Calculated properties

Within DFT-HSE06, a Co-for-In substitution (Co_{In}) in zincblende indium arsenide (defect charge -1, spin magnetic moment 3 μB) (remark: its small supercell probably lowers the symmetry) is found to have an on-site force constant of Co along the softest direction of 7.4 eV/Å², an on-site force constant of Co along the intermediate principal axis of 7.4 eV/Å² and a largest eigenvalue of the on-site force-constant matrix of Co of 7.5 eV/Å².